First-principles data

LDA predicts that LaNdH6 [R-3m] (-3% uniaxial strain along [11-20]) (remark: doubtful) has a DOS within ~0.2 eV of E$_F$ of 0.804 states/eV per atom and a spin polarization around the Fermi energy of 96.90 %.
vdW-DF-cx predicts that La2ScTa [Pmm2] has a DOS within ~0.2 eV of E$_F$ of 1.327 states/eV per atom.
rev-vdW-DF2 gives WNbP2Br2 [P-6m2] (biaxially strained by +1.6% in the (0001) plane, cell otherwise fixed) a DOS within ~0.2 eV of E$_F$ of 0.740 states/eV per atom, a strain energy of 4.369 meV/atom and an average in-plane stress (σ$_{xx}$ + σ$_{yy}$)/2 (tensile > 0) of 2.237 GPa.
GGA-PBE predicts that Ga$_2$NP [P3m1] has a DOS within ~0.2 eV of E$_F$ of 0.083 states/eV per atom.
GGA-PBEsol predicts that VAlO$_2$Se$_2$ [Cmmm] has a DOS within ~0.2 eV of E$_F$ of 0.605 states/eV per atom, a spin polarization around the Fermi energy of 68.04 % and a largest atomic spin magnetic moment of 1.461 μB.
LDA predicts that MnP-type nickel monosilicide has a DOS within ~0.2 eV of E$_F$ of 0.249 states/eV per atom.
LDA gives Ru$_2$SrBaO$_6$ [P4/mmm] a DOS within ~0.2 eV of E$_F$ of 0.671 states/eV per atom, a spin polarization around the Fermi energy of 10.65 % and a largest atomic spin magnetic moment of 1.007 μB.
r²SCAN gives Nb$_2$CN [P4/mmm] (sheared by +1.5% between the [001] and [110] axes) (remark: doubtful: the differences between the cells may be largely numerical noise or rounding) a DOS within ~0.2 eV of E$_F$ of 0.433 states/eV per atom.
GGA-PBEsol predicts that CrW$_3$NbN$_5$ [P3m1] has a DOS within ~0.2 eV of E$_F$ of 0.578 states/eV per atom and a spin polarization around the Fermi energy of 22.17 %.
LDA gives Pt$_3$Ag [Pm-3m] (lattice fixed to that of AgAl$_3$) a DOS within ~0.2 eV of E$_F$ of 0.960 states/eV per atom.
GGA-PBEsol predicts that Ni$_5$Sc [P6/mmm] has a DOS within ~0.2 eV of E$_F$ of 1.019 states/eV per atom, a spin polarization around the Fermi energy of -27.12 % and a largest atomic spin magnetic moment of 0.385 μB.
GGA-PBEsol gives WTa$_2$N$_3$ [P-62m] a DOS within ~0.2 eV of E$_F$ of 0.489 states/eV per atom.
r2SCAN+SOC gives TiMoN$_2$ [P-6m2] a DOS within ~0.2 eV of E$_F$ of 0.559 states/eV per atom and a Fermi velocity averaged over the Fermi surface of 2.409 10⁵ m/s.
GGA-PBEsol gives tungsten digermanide [I4/mmm] a DOS within ~0.2 eV of E$_F$ of 0.279 states/eV per atom and a Fermi velocity averaged over the Fermi surface of 4.681 10⁵ m/s.
WC predicts that GaMnPt$_2$ [Fm-3m] has a DOS within ~0.2 eV of E$_F$ of 0.518 states/eV per atom, a Fermi velocity averaged over the Fermi surface of 6.026 10⁵ m/s, a spin polarization around the Fermi energy of -18.36 % and a largest atomic spin magnetic moment of 3.591 μB.
GGA-PBEsol gives an isolated sheet of MoHfS$_4$ a DOS within ~0.2 eV of E$_F$ of 0.514 states/eV per atom.
vdW-DF-cx predicts that an isolated sheet of Mo$_2$ZrS$_6$ (lattice fixed to that of ZrSn$_2$S$_6$) has a DOS within ~0.2 eV of E$_F$ of 0.595 states/eV per atom.
GGA-PBEsol gives ordered Hf$_{0.4}$Ti$_{0.6}$N [R-3m] (biaxial ε$_∥$ = -1%, (0001) plane) a DOS within ~0.2 eV of E$_F$ of 0.410 states/eV per atom.
GGA-PBEsol predicts that Zr4CdAlC2 [P-6m2] (+0.75% biaxial strain in the (0001) plane) has a DOS within ~0.2 eV of E$_F$ of 0.599 states/eV per atom.
r²SCAN predicts that rock-salt TiN [Fm-3m] has a DOS within ~0.2 eV of E$_F$ of 0.406 states/eV per atom, a Fermi velocity averaged over the Fermi surface of 7.320 10⁵ m/s, a Voigt–Reuss–Hill shear modulus of 200.3 GPa, a Young's modulus E in the Hill approximation of 490.7 GPa, an elastic stiffness constant C$_{11}$ of 616.5 GPa and an elastic stiffness constant C$_{12}$ of 137.3 GPa. As measured, it has a shear modulus of 210 GPa (polycrystal, 298 K), a Young's modulus of 440 GPa, a C11 of 631 GPa (cubic) and a C12 of 165 GPa (cubic).
GGA-PBEsol predicts that rock salt niobium(IV) carbide (biaxial ε$_∥$ = +0.75%, (001) plane) has a DOS within ~0.2 eV of E$_F$ of 0.375 states/eV per atom and a Fermi velocity averaged over the Fermi surface of 7.975 10⁵ m/s.
optB88-vdW gives PdPt2NiSi4 [Pm] (+4.5% shear strain between [001] and [100]) a DOS within ~0.2 eV of E$_F$ of 0.283 states/eV per atom.
r²SCAN predicts that Ir$_2$Th [Fd-3m] has a DOS within ~0.2 eV of E$_F$ of 0.911 states/eV per atom, a Voigt–Reuss–Hill shear modulus of 80.79 GPa, a Young's modulus E in the Hill approximation of 215.6 GPa, an elastic stiffness constant C$_{11}$ of 294.5 GPa, an elastic stiffness constant C$_{12}$ of 177.7 GPa and an elastic stiffness constant C$_{44}$ of 100.4 GPa.
revPBE predicts that TiCaAsBr [Pmm2] has a DOS within ~0.2 eV of E$_F$ of 0.672 states/eV per atom, a Fermi velocity averaged over the Fermi surface of 2.706 10⁵ m/s, a spin polarization around the Fermi energy of 82.40 % and a largest atomic spin magnetic moment of 1.768 μB.